First-principles data

Formula  Symmetry  System  Method  ¹¹B Fermi contact term A_iso [MHz]  ¹¹B anisotropic hyperfine constant b (A∥ = a + 2b) [MHz]  Nuclear quadrupole coupling constant of ¹¹B [MHz]  Voronoi atomic spin population ρ [electrons]
BN  F-43m  complex of a substitutional carbon impurity at the boron site and a boron monovacancy (C_B–V_B), charge -1, spin 1/2, about Cs symmetry, nucleus: B with 4 N at 1.52 to 1.59 Å, 1.52 Å from the atom with the most spin, mean of 2 alike  PBEsol on HSE06 geometries  -10.7  2.19  0.51  0.001